LDA run on ScAlSe3 (P3m1) finished: mh* (harmonic average over directions) = 0.411 m_0, VRH shear modulus G = 20.62 GPa, E_Hill = 52.94 GPa, elastic tensor component C11 = 99.05 GPa, elastic tensor component C12 = 32.31 GPa
PET-MAD-S 1.6 (machine-learned potential) run on KAu4Sn2 (I4/mcm), neutral Sn vacancy, 28-atom cell, from the pure elements finished: E_form = 1.30 eV